We ran r²SCAN on Cu$_{3}$CdHfO$_{6}$ in #160 and found that its mass per unit volume is 6.742 g/cm^3, its mean NN distance is 1.935 Å, its unit cell dimension a is 3.433 Å, its length of lattice vector c is 41.82 Å and its average Cu-site bond length (first coordination sphere) is 2.009 Å.

We ran GGA-PBEsol on CoAgCu$_{2}$ in #10 and found that its mass per unit volume is 9.697 g/cm^3, its mean NN distance is 2.574 Å, its unit cell dimension a is 4.540 Å, its b lattice parameter is 2.574 Å, its length of lattice vector c is 4.582 Å and its lattice angle β of the conventional cell is 109.9 degrees.

When RuPt in Pmma is calculated with r²SCAN, the mass per unit volume is 17.01 g/cm^3, the mean NN distance is 2.696 Å, the unit cell dimension a is 4.433 Å, the b lattice parameter is 2.746 Å, the length of lattice vector c is 4.750 Å and the average Pt-site bond length (12 nearest neighbors) is 2.738 Å.

We ran GGA-PBEsol on PdAgSn in P4/nmm and found that its mass per unit volume is 10.11 g/cm^3, its mean NN distance is 2.716 Å, its unit cell dimension a is 3.940 Å, its length of lattice vector c is 7.045 Å and its average Ag-site bond length (12 nearest neighbors) is 2.889 Å.

We ran r²SCAN+D3(BJ) on RbSbH$_{6}$ in #47 (P = 2.5 GPa) and found that its mass per unit volume is 3.243 g/cm^3, its mean NN distance is 1.526 Å and its average Sb-site bond length (8 nearest neighbors) is 2.432 Å.

When MgMn$_{2}$GeO$_{6}$ in #146 is calculated with r²SCAN (remark: not the ground state), the mass per unit volume is 5.031 g/cm^3, the mean NN distance is 1.925 Å, the unit cell dimension a is 4.993 Å, the length of lattice vector c is 13.89 Å and the average Ge-site bond length (6 nearest neighbors) is 1.910 Å.

We ran HSE06+D3 on CO$_{2}$ in #136 (starting from the P41212 structure) and found that its mass per unit volume is 1.607 g/cm^3, its mean NN distance is 1.162 Å, its length of lattice vector c is 4.818 Å and its closest interatomic contact involving carbon is 1.162 Å. As measured, CO2 (solid, Pa-3) has a density of 1.565 g/cm³ (193 K).

We ran r²SCAN on Nb$_{2}$CoRu$_{3}$ in #65 and found that its mass per unit volume is 10.55 g/cm^3, its mean NN distance is 2.636 Å, its unit cell dimension a is 3.854 Å, its b lattice parameter is 11.99 Å, its length of lattice vector c is 3.734 Å and its average Ru-site bond length (12 nearest neighbors) is 2.733 Å.

We ran r²SCAN on La2TiZnTa2O2 in P-4m2 and found that its mass per unit volume is 7.645 g/cm^3, its mean NN distance is 2.526 Å, its unit cell dimension a is 3.836 Å, its length of lattice vector c is 11.58 Å and its average Ta-site bond length (4 nearest neighbors) is 2.726 Å.

We ran r²SCAN on TaAg2Al2Ge in I4/mmm and found that its mass per unit volume is 8.566 g/cm^3, its mean NN distance is 2.810 Å, its unit cell dimension a is 3.973 Å, its length of lattice vector c is 25.70 Å and its average Ag-site bond length (8 nearest neighbors) is 2.820 Å.

When Cr2NiGe in P4/mmm is calculated with GGA-PBEsol, the mass per unit volume is 8.484 g/cm^3, the mean NN distance is 2.410 Å, the unit cell dimension a is 3.409 Å, the length of lattice vector c is 3.963 Å and the average Cr-site bond length (12 nearest neighbors) is 2.546 Å.

We ran r²SCAN on CdSc2HfO6 in P-6m2 and found that its mass per unit volume is 5.939 g/cm^3, its mean NN distance is 2.049 Å, its unit cell dimension a is 3.505 Å, its length of lattice vector c is 12.53 Å and its average Sc-site bond length (6 nearest neighbors) is 2.241 Å.